hydroxylated α-Al₂O₃(0001) surface with 15.3 bridging OH groups per nm², band of the Mo-F stretch of F bonded to Mo (mixed with the bend of OH bonded to two Al; the lower in wavenumber of 2 such; one mode per cell) at the reacting site before the step O-H* + O-MoF5* → (O)2MoF4* + HF (earlier: MoF6 binds at O-H and loses F as HF), 1.4 nm² cell | r2SCAN+rVV10 (remark: less sure, as it couples to atoms that were held) | contribution of the assigned motion to the band: 45 %